Calculations on Ba2TaO4 in I4/mmm with SevenNet-0 (machine-learned potential) yield a formation energy per atom of -2.83 eV per atom.
Calculations on Ag2ZrCl6 in R-3 with PET-MAD-S 1.6 (machine-learned potential) yield a formation energy per atom of -1.46 eV per atom.
With SevenNet-l3i5+D3(BJ) (machine-learned potential), we obtain for Li6SnSi2F18 in P3 a formation energy per atom of -3.07 eV per atom.
Calculations on ordered Mg0.5Hg0.5S in Pmn21 with mBEEF yield a formation energy per atom of -0.89 eV per atom.
Calculations on Cu2HgSiTe4 in Pmn21 with HSE yield a formation energy per atom of -0.24 eV per atom.
With PET-OMat-S (machine-learned potential), we obtain for Hf4Cu11Ni in Cm a formation energy per atom of -0.18 eV per atom.
Calculations on Ti2TaZn in P4/mmm with OFR2 (remark: doubtful: it includes the strain energy of another functional's geometry) yield a formation energy per atom of -0.07 eV per atom.
With r2SCAN+SOC, we obtain for TaNbPd10Ag4 in Cmmm (remark: doubtful: it includes the strain energy of another functional's geometry) a formation energy per atom of -0.30 eV per atom.
With PET-OMat-S (machine-learned potential), we obtain for PdAuBi4 in P21/c a formation energy per atom of -0.11 eV per atom.
With HSE06+D3(BJ), we obtain for Pd2GeO6 in C2/m (remark: doubtful: it includes the strain energy of another functional's geometry) a formation energy per atom of -0.67 eV per atom.
With HSE, we obtain for MgScZr in P4/nmm (remark: doubtful: it includes the strain energy of another functional's geometry) a formation energy per atom of -0.03 eV per atom.
Calculations on Zn7S4Se3 in R3m with r²SCAN yield a formation energy per atom of -0.92 eV per atom.